DFT results

Y3PTe2 (C2/m)
functional: r2SCAN+rVV10
interband contribution to ε_2 at 0.5 eV: 15
interband contribution to ε_2 at 0.75 eV: 8.0
interband contribution to ε_2 at 1 eV: 9.4
interband contribution to ε_2 at 1.25 eV: 7.8
interband contribution to ε_2 at 1.5 eV: 9.8
interband contribution to ε_2 at 2 eV: 4.0

CuTiS2 (copper titanium sulfide) (R3m)
functional: r²SCAN
interband contribution to ε_2 at 0.5 eV: 0.00
interband contribution to ε_2 at 0.75 eV: 0.38
interband contribution to ε_2 at 1 eV: 4.3
interband contribution to ε_2 at 1.25 eV: 7.3
interband contribution to ε_2 at 1.5 eV: 15
interband contribution to ε_2 at 2 eV: 12

InAu4GeSb2 (Fmmm)
functional: r²SCAN
interband contribution to ε_2 at 0.5 eV: 62
interband contribution to ε_2 at 0.75 eV: 38
interband contribution to ε_2 at 1 eV: 33
interband contribution to ε_2 at 1.25 eV: 34
interband contribution to ε_2 at 1.5 eV: 25
interband contribution to ε_2 at 2 eV: 28

Mg2Pd3Ag3 (Pmmm)
functional: r²SCAN
interband contribution to ε_2 at 0.5 eV: 40
interband contribution to ε_2 at 0.75 eV: 45
interband contribution to ε_2 at 1 eV: 32
interband contribution to ε_2 at 1.25 eV: 32
interband contribution to ε_2 at 1.5 eV: 22
interband contribution to ε_2 at 2 eV: 15

intermetallic Sr2AgGa2 (Amm2)
functional: r²SCAN
interband contribution to ε_2 at 0.5 eV: 44
interband contribution to ε_2 at 0.75 eV: 41
interband contribution to ε_2 at 1 eV: 36
interband contribution to ε_2 at 1.25 eV: 24
interband contribution to ε_2 at 1.5 eV: 14
interband contribution to ε_2 at 2 eV: 8.3

Sc3Mg3Pd2 (P-62m)
functional: r²SCAN
interband contribution to ε_2 at 3 eV: 7.6
interband contribution to ε_2 at 5 eV: 6.1

Ca4Ag3Zn (Pmm2)
functional: r²SCAN
interband contribution to ε_2 at 3 eV: 2.9
interband contribution to ε_2 at 5 eV: 2.7

Mg3Au3Al2 (P63/mcm)
functional: r²SCAN
interband contribution to ε_2 at 3 eV: 9.4
interband contribution to ε_2 at 5 eV: 2.8

intermetallic CaPd12Bi3 (P4/mmm)
functional: r²SCAN
interband contribution to ε_2 at 0.5 eV: 68
interband contribution to ε_2 at 0.75 eV: 61
interband contribution to ε_2 at 1 eV: 40
interband contribution to ε_2 at 1.25 eV: 31
interband contribution to ε_2 at 1.5 eV: 30
interband contribution to ε_2 at 2 eV: 34

Ti2TaSe6 (P-31m)
functional: r2SCAN+rVV10
interband contribution to ε_2 at 3 eV: 5.6
interband contribution to ε_2 at 5 eV: 9.2

intermetallic ZrPd6Pt (P4/mmm)
functional: r²SCAN
interband contribution to ε_2 at 0.5 eV: 78
interband contribution to ε_2 at 0.75 eV: 56
interband contribution to ε_2 at 1 eV: 37
interband contribution to ε_2 at 1.25 eV: 26
interband contribution to ε_2 at 1.5 eV: 25
interband contribution to ε_2 at 2 eV: 33

La2Zn15Al2 (R-3m)
functional: r²SCAN
interband contribution to ε_2 at 0.5 eV: 52
interband contribution to ε_2 at 0.75 eV: 48
interband contribution to ε_2 at 1 eV: 45
interband contribution to ε_2 at 1.25 eV: 47
interband contribution to ε_2 at 1.5 eV: 44
interband contribution to ε_2 at 2 eV: 44

Mg2Pt5B (magnesium platinum boride) (I4mm)
functional: r²SCAN
interband contribution to ε_2 at 3 eV: 12
interband contribution to ε_2 at 5 eV: 5.7

intermetallic FrZnBi (P-6m2)
functional: r2SCAN+rVV10
interband contribution to ε_2 at 0.5 eV: 9.8
interband contribution to ε_2 at 0.75 eV: 6.4
interband contribution to ε_2 at 1 eV: 4.8
interband contribution to ε_2 at 1.25 eV: 4.1
interband contribution to ε_2 at 1.5 eV: 3.9
interband contribution to ε_2 at 2 eV: 11

intermetallic La3Cu2Au3 (Cmcm)
functional: r²SCAN
interband contribution to ε_2 at 3 eV: 8.9
interband contribution to ε_2 at 5 eV: 6.4

ScNiP (scandium nickel phosphide) (Pnma)
functional: r²SCAN
interband contribution to ε_2 at 3 eV: 14
interband contribution to ε_2 at 5 eV: 9.0

PtAsS4 (C2/m)
functional: r2SCAN+rVV10
interband contribution to ε_2 at 0.5 eV: 0.12
interband contribution to ε_2 at 0.75 eV: 2.1
interband contribution to ε_2 at 1 eV: 3.5
interband contribution to ε_2 at 1.25 eV: 3.0
interband contribution to ε_2 at 1.5 eV: 5.8
interband contribution to ε_2 at 2 eV: 3.0

Hf5AgSn3 (P63/mcm)
functional: r²SCAN
interband contribution to ε_2 at 0.5 eV: 56
interband contribution to ε_2 at 0.75 eV: 33
interband contribution to ε_2 at 1 eV: 26
interband contribution to ε_2 at 1.25 eV: 28
interband contribution to ε_2 at 1.5 eV: 21
interband contribution to ε_2 at 2 eV: 18

Au4SnBi2Sb (gold tin bismuth antimonide) (I4/mmm)
functional: r2SCAN+rVV10
interband contribution to ε_2 at 0.5 eV: 126
interband contribution to ε_2 at 0.75 eV: 50
interband contribution to ε_2 at 1 eV: 33
interband contribution to ε_2 at 1.25 eV: 32
interband contribution to ε_2 at 1.5 eV: 29
interband contribution to ε_2 at 2 eV: 21

intermetallic Ca2Mg3Pt2In (Cm)
functional: r²SCAN
interband contribution to ε_2 at 0.5 eV: 95
interband contribution to ε_2 at 0.75 eV: 47
interband contribution to ε_2 at 1 eV: 29
interband contribution to ε_2 at 1.25 eV: 20
interband contribution to ε_2 at 1.5 eV: 17
interband contribution to ε_2 at 2 eV: 9.9

YFe2Ge2 (yttrium iron germanide) (I4/mmm)
functional: r²SCAN
interband contribution to ε_2 at 0.5 eV: 27
interband contribution to ε_2 at 0.75 eV: 27
interband contribution to ε_2 at 1 eV: 28
interband contribution to ε_2 at 1.25 eV: 26
interband contribution to ε_2 at 1.5 eV: 24
interband contribution to ε_2 at 2 eV: 15

intermetallic In2Ga2Sn (C2/m)
functional: r²SCAN
interband contribution to ε_2 at 3 eV: 7.4
interband contribution to ε_2 at 5 eV: 1.4

intermetallic La3Zn3Ga2 (Cmcm)
functional: r²SCAN
interband contribution to ε_2 at 0.5 eV: 56
interband contribution to ε_2 at 0.75 eV: 47
interband contribution to ε_2 at 1 eV: 35
interband contribution to ε_2 at 1.25 eV: 30
interband contribution to ε_2 at 1.5 eV: 28
interband contribution to ε_2 at 2 eV: 24

ZrPdAl5 (P4/mmm)
functional: r²SCAN
interband contribution to ε_2 at 0.5 eV: 46
interband contribution to ε_2 at 0.75 eV: 27
interband contribution to ε_2 at 1 eV: 18
interband contribution to ε_2 at 1.25 eV: 18
interband contribution to ε_2 at 1.5 eV: 16
interband contribution to ε_2 at 2 eV: 19